Simulation summary

Formula  Space group  Case  Theory  Result
tetragonal Zr2SnBaO6  P4/mmm, #123  on the lattice of SrSnZr2O6  PBEsol  mean NN distance 2.231 angstrom; avg. NN distance at the Ba site (12 neighbors) 2.931 angstrom
ZrMoS4  P-6m2  on the lattice of TiMoS4  PBE+D3(BJ)  mean NN distance 2.452 angstrom; avg. NN distance at the Zr site (6 neighbors) 2.493 angstrom
monoclinic Al2Ga2As3Sb  Pm, #6  on the lattice of Ga2Al2P3Sb  r2SCAN  mean NN distance 2.413 angstrom; avg. NN distance at the As site (4 neighbors) 2.404 angstrom
hexagonal AgCaAs  P63/mmc, #194  +3% uniaxial strain along [11-20], other dimensions held  r2SCAN  mean NN distance 2.803 angstrom; minimum distance from As to its nearest neighbors 2.604 angstrom; longest center-to-vertex distance in the As coordination polyhedron 2.619 angstrom
SnO  Pmn21  +2% uniaxial strain along [001], other dimensions held  PBE+D3(BJ)  mean NN distance 2.147 angstrom; minimum distance from O to its nearest neighbors 2.147 angstrom; longest center-to-vertex distance in the O coordination polyhedron 2.160 angstrom
monoclinic ordered SnS0.5Te0.5  C2/m, #12  on the lattice of Ge2STe  PBEsol  mean NN distance 2.781 angstrom; avg. NN distance at the Sn site (6 neighbors) 2.841 angstrom
Sb4TeSe  P-3m1  on the lattice of Bi4TeSe  PBEsol  mean NN distance 2.965 angstrom; mean radius of the first coordination shell around the antimony site 3.096 angstrom
hexagonal ReMoW2S8  P-6m2, #187  +4.5% shear strain between [1-100] and [0001]  PBE+D3(BJ)  mean NN distance 2.399 angstrom; minimum distance from S to its nearest neighbors 2.388 angstrom; longest center-to-vertex distance in the S coordination polyhedron 2.411 angstrom
monoclinic Cu2Co3  C2/m, #12  +1.6% biaxial strain in the (100) plane, other dimensions held  PBEsol  mean NN distance 2.457 angstrom; minimum distance from Co to its nearest neighbors 2.421 angstrom; longest center-to-vertex distance in the Co coordination polyhedron 2.630 angstrom
TlCl  Fm-3m  +2.25% uniaxial strain along [001], other dimensions held  PBE  mean NN distance 3.261 angstrom; minimum distance from Tl to its nearest neighbors 3.261 angstrom; longest center-to-vertex distance in the Tl coordination polyhedron 3.334 angstrom
GeSb2Te4  -  sheet, +1% uniaxial strain in its plane, at right angles to a shortest lattice vector  r2SCAN  mean NN distance 2.971 angstrom; z_max − z_min of the atomic positions 11.10 angstrom; minimum distance from Te to its nearest neighbors 2.817 angstrom; longest center-to-vertex distance in the Te coordination polyhedron 3.334 angstrom; transverse in-plane strain ε_trans -0.237 %
cubic ZnY  Pm-3m, #221  on the lattice of LaZn  PBEsol  mean NN distance 3.194 angstrom; avg. NN distance at the Y site (8 neighbors) 3.194 angstrom
orthorhombic ordered W0.25Mo0.75S2  Imm2, #44  +1.5% uniaxial strain along [100], other dimensions held  PBE+D3(BJ)  mean NN distance 2.399 angstrom; minimum distance from S to its nearest neighbors 2.397 angstrom; longest center-to-vertex distance in the S coordination polyhedron 2.413 angstrom
orthorhombic ordered Mo5Ge1.5Si1.5  Fmm2, #42  -3.6% uniaxial strain along [100], other dimensions held  PBE  mean NN distance 2.512 angstrom; minimum distance from Si to its nearest neighbors 2.525 angstrom; longest center-to-vertex distance in the Si coordination polyhedron 2.742 angstrom
CsCl-type FeCo  -  -3% biaxial strain in the (001) plane, other dimensions held  PBEsol  mean NN distance 2.376 angstrom; minimum distance from Fe to its nearest neighbors 2.376 angstrom; longest center-to-vertex distance in the Fe coordination polyhedron 2.376 angstrom
Bi4AsO4I  C2/m  +2.25% uniaxial strain along [100], other dimensions held  PBEsol  mean NN distance 2.463 angstrom; minimum distance from O to its nearest neighbors 2.236 angstrom; longest center-to-vertex distance in the O coordination polyhedron 2.407 angstrom
ordered Sb2S1.5Se1.5  -  isolated sheet  PBE  mean NN distance 2.745 angstrom; z_max − z_min of the atomic positions 7.004 angstrom; lattice constant a 3.990 angstrom; lattice parameter b 6.902 angstrom; avg. NN distance at the Sb site (6 neighbors) 2.855 angstrom
orthorhombic ordered Cd0.5Zn0.5O  Pmc21, #26  +2.25% biaxial strain in the (010) plane, other dimensions held  PBEsol  mean NN distance 2.055 angstrom; minimum distance from Cd to its nearest neighbors 2.211 angstrom; longest center-to-vertex distance in the Cd coordination polyhedron 2.250 angstrom
monoclinic TiZr2HfO8  Cm, #8  +2.25% uniaxial strain along [100], other dimensions held  PBE  mean NN distance 2.029 angstrom; minimum distance from O to its nearest neighbors 1.928 angstrom; longest center-to-vertex distance in the O coordination polyhedron 2.281 angstrom
BaPbTi2O6  I4mm  +1.6% biaxial strain in the (001) plane, other dimensions held  PBEsol  mean NN distance 2.050 angstrom; minimum distance from Ba to its nearest neighbors 2.770 angstrom; longest center-to-vertex distance in the Ba coordination polyhedron 2.971 angstrom
tetragonal CrVLu2O6  P4/mmm, #123  on the lattice of Pr2VCrO6  PBE  mean NN distance 2.085 angstrom; avg. NN distance at the Lu site (12 neighbors) 2.741 angstrom
tetragonal Au2CuAg  P4/mmm, #123  on the lattice of AgCuZn2  PBE  mean NN distance 2.629 angstrom; avg. NN distance at the Au site (13 neighbors) 2.797 angstrom
cubic strontium cobaltite  -  -2.4% biaxial strain in the (001) plane, other dimensions held  PBE  mean NN distance 2.034 angstrom; minimum distance from Sr to its nearest neighbors 2.644 angstrom; longest center-to-vertex distance in the Sr coordination polyhedron 2.677 angstrom
tetragonal PdWSi  I4mm, #107  on the lattice of WGeSi  PBE  mean NN distance 2.611 angstrom; avg. NN distance at the Pd site (10 neighbors) 2.695 angstrom
C  -  sheet, +3% uniaxial strain along a shortest lattice vector  PBE  mean NN distance 1.423 angstrom; z_max − z_min of the atomic positions 0.000 angstrom; minimum distance from C to its nearest neighbors 1.423 angstrom; longest center-to-vertex distance in the C coordination polyhedron 1.451 angstrom; transverse in-plane strain ε_trans -0.504 %
hexagonal Hg2AsF  P-6m2, #187  +1.5% biaxial strain in the (0001) plane, other dimensions held  PBE  mean NN distance 2.690 angstrom; minimum distance from As to its nearest neighbors 2.690 angstrom; longest center-to-vertex distance in the As coordination polyhedron 2.699 angstrom
orthorhombic ordered Ga0.5Al0.5N  Pmc21, #26  -3% uniaxial strain along [010], other dimensions held  PBEsol  mean NN distance 1.882 angstrom; minimum distance from Ga to its nearest neighbors 1.922 angstrom; longest center-to-vertex distance in the Ga coordination polyhedron 1.946 angstrom
orthorhombic Zn3CdSe3Te  Pmm2, #25  +3.6% shear strain between [010] and [100]  PBE  mean NN distance 2.549 angstrom; minimum distance from Se to its nearest neighbors 2.507 angstrom; longest center-to-vertex distance in the Se coordination polyhedron 2.673 angstrom
Zn2PCl  -  isolated sheet  PBEsol  mean NN distance 2.322 angstrom; z_max − z_min of the atomic positions 3.425 angstrom; lattice constant a 3.925 angstrom; avg. NN distance at the Cl site (3 neighbors) 2.526 angstrom
TiTaSiGe  Cm  +5.4% shear strain between [001] and [010]  PBE  mean NN distance 2.586 angstrom; minimum distance from Si to its nearest neighbors 2.548 angstrom; longest center-to-vertex distance in the Si coordination polyhedron 2.871 angstrom
orthorhombic Ni3Pd2PtSi3  Amm2, #38  +2.25% shear strain between [010] and [001]  PBE  mean NN distance 2.367 angstrom; minimum distance from Pd to its nearest neighbors 2.438 angstrom; longest center-to-vertex distance in the Pd coordination polyhedron 2.787 angstrom
orthorhombic PdPtSi2  Pmn21, #31  -4.5% uniaxial strain along [100], other dimensions held  r2SCAN  mean NN distance 2.417 angstrom; minimum distance from Pd to its nearest neighbors 2.412 angstrom; longest center-to-vertex distance in the Pd coordination polyhedron 2.886 angstrom